Computed values

According to r2SCAN with half a core hole, an O atom (neighbours Ga at 1.87 Å (which has 4 O), Zn at 1.96 Å (4 O), Zn at 2.02 Å (4 O), Zn at 2.07 Å (4 O)) in low-density a-InGaZnO4 model with ρ = 5.53 g·cm⁻³ (no defects, quench #7, broadening = 1 eV, energy calibrated to expt. ZnO peak) (remark: such values missed their lab check; a learned potential made the glass) has an O K-edge XANES onset energy at σ = 0.25 Mb of 532.86 eV, an O K-edge XAS centroid (528–548 eV) of 539.12 eV, a position of the 1st of 2 absorption peaks at the O K edge of 535.5 eV and an energy of the 2nd of 2 peaks in the O K-edge XANES of 546.7 eV.